Relaxed structures from a DFT study of La on Hf's site next to Ta on Hf's site in HfO2 (Pca21)

They can include metastable forms, forms that only their symmetry keeps from distorting, and reference structures, such as a clean host or a free molecule. Many lattices were held, and may come from another functional. Learned potentials proposed many of the starting structures, and made any amorphous part.

A supercell with the defect (46 Hf, 1 La, 96 O and 1 Ta atoms, charge +1, net moment 1 μB), relaxed in HSE06:
144
Lattice="-5.2461 -10.0602 5.0588 -5.2461 5.0301 -10.1176 5.2461 -5.0301 -10.1176" pbc="T T T"
Hf -0.196 -1.213 -17.657
O -1.387 -4.821 -16.448
O -1.406 0.196 -16.398
O -0.707 -2.171 -15.871
Hf -2.429 -6.166 -15.207
Hf 0.178 -3.874 -15.171
Hf -2.457 -1.174 -15.15
O -3.856 -5.264 -13.914
O -1.22 -4.881 -13.903
O -3.841 -0.19 -13.908
O -1.217 0.192 -13.896
O -4.543 -2.88 -13.358
O 0.694 -2.866 -13.366
O -1.924 -2.179 -13.351
O -1.945 -7.297 -13.316
O -4.446 -7.886 -13.032
Hf 2.429 -3.866 -12.68
Ta -2.802 -8.879 -12.609
Hf -5.453 -6.159 -12.585
Hf -0.161 -6.206 -12.628
Hf -2.803 -3.866 -12.632
Hf -0.187 -1.176 -12.64
Hf -2.8 1.179 -12.625
O 3.725 -4.95 -11.454
O -4.026 -10.239 -11.372
O -1.46 -9.834 -11.418
O -4.031 -5.221 -11.367
O 1.172 -5.201 -11.392
O -1.425 -4.846 -11.382
O -4.032 -0.195 -11.384
O -1.407 0.188 -11.375
O -5.949 -2.181 -10.854
O -3.245 -7.959 -10.785
O -5.953 -7.179 -10.795
O -0.694 -7.177 -10.822
O -3.324 -2.865 -10.832
O 1.98 -2.873 -10.836
O -0.69 -2.17 -10.833
O -3.307 2.142 -10.801
Hf -2.472 -11.239 -10.113
Hf -5.092 -8.889 -10.12
Hf 0.183 -8.856 -10.139
Hf -2.447 -6.198 -10.102
Hf 2.775 -6.236 -10.097
Hf 0.169 -3.861 -10.111
Hf -5.068 -3.846 -10.095
Hf -2.448 -1.173 -10.11
Hf -5.066 1.174 -10.111
O -1.235 -9.835 -8.892
O -3.838 -5.219 -8.851
O 1.368 -5.232 -8.856
O -1.217 -4.84 -8.856
O -3.837 -0.194 -8.852
O -6.452 0.174 -8.86
O -1.224 0.189 -8.852
O -3.859 -10.256 -8.844
O 3.924 -4.968 -8.751
O -6.46 -4.842 -8.849
O -1.907 -12.226 -8.324
O -4.541 -7.882 -8.313
O 0.707 -7.897 -8.323
O 3.336 -7.264 -8.302
O -7.166 -7.192 -8.285
O -1.924 -7.188 -8.291
O -4.53 -2.863 -8.3
O 0.756 -2.822 -8.341
O -7.14 -2.175 -8.335
O -1.905 -2.177 -8.309
O -4.529 2.183 -8.31
Hf -0.131 -11.172 -7.737
Hf -2.849 -8.857 -7.612
Hf 2.45 -8.9 -7.586
Hf -5.422 -6.182 -7.581
Hf -0.177 -6.214 -7.582
Hf -8.025 -3.863 -7.583
Hf -2.789 -3.863 -7.578
Hf 2.438 -3.894 -7.58
Hf -5.405 -1.175 -7.585
Hf -0.185 -1.17 -7.574
Hf -2.796 1.176 -7.593
O 1.23 -10.217 -6.368
O -9.179 -5.311 -6.365
O -4.049 -10.241 -6.31
O -1.4 -9.858 -6.305
O -4.014 -5.224 -6.328
O 1.216 -5.223 -6.323
O -1.396 -4.855 -6.327
O -6.611 -4.811 -6.316
O -4.017 -0.181 -6.33
O -1.401 0.202 -6.327
O -8.469 -2.77 -5.865
O -0.758 -11.771 -5.842
O -3.329 -7.908 -5.785
O 1.92 -7.893 -5.76
O -5.952 -7.177 -5.771
O -0.711 -7.236 -5.782
O -3.319 -2.867 -5.778
O 1.92 -2.854 -5.791
O -0.705 -2.175 -5.79
O -3.338 2.171 -5.777
O -5.906 -2.126 -5.74
Hf -7.699 -6.185 -5.063
Hf -2.449 -6.206 -5.06
Hf -5.064 -3.845 -5.057
Hf -2.44 -1.179 -5.058
La 0.048 -13.781 -5.034
Hf -2.584 -11.196 -4.996
Hf -5.104 -8.86 -5.045
Hf 0.189 -8.898 -5.036
Hf 0.176 -3.854 -5.049
O -3.878 -10.214 -3.756
O -1.265 -9.856 -3.774
O -3.847 -5.215 -3.812
O -1.213 -4.852 -3.81
O -6.481 -4.802 -3.774
O -3.845 -0.201 -3.806
O -1.219 0.189 -3.808
O -8.986 -5.168 -3.688
O -1.817 -12.32 -3.343
O -1.905 -2.194 -3.279
O -4.542 -7.867 -3.248
O -7.151 -7.201 -3.244
O -1.924 -7.184 -3.242
O -4.542 -2.856 -3.239
O 0.713 -2.859 -3.249
Hf -2.806 -8.854 -2.502
Hf -5.429 -6.192 -2.534
Hf -0.17 -6.201 -2.531
Hf -2.795 -3.865 -2.545
Hf -0.174 -1.178 -2.514
O -4.038 -10.239 -1.262
O -1.42 -9.875 -1.25
O -4.049 -5.203 -1.286
O -1.404 -4.843 -1.281
O -3.339 -7.878 -0.703
O -5.95 -7.154 -0.696
O -3.33 -2.866 -0.74
O -0.698 -2.175 -0.706
Hf -2.471 -11.234 0.031
Hf -5.085 -8.886 0.002
Hf -2.42 -6.204 -0.01
O -3.854 -10.223 1.246
O -3.833 -5.212 1.219
O -4.56 -7.892 1.846
